DFT results

Task: estimate the PET-OMat-S (machine-learned potential) result for HgSeTeZn (No. 25) (remark: without LO-TO splitting).
Answer: highest phonon wavenumber at q = 0 (without LO–TO splitting) 168 1/cm

Q: What does DFT-PBE give for B2 NiAl (Pm-3m) (+2% uniaxial strain along [111], other dimensions held) (remark: without LO-TO splitting)?
A: The highest phonon wavenumber at q = 0 (without LO–TO splitting) is 287 1/cm.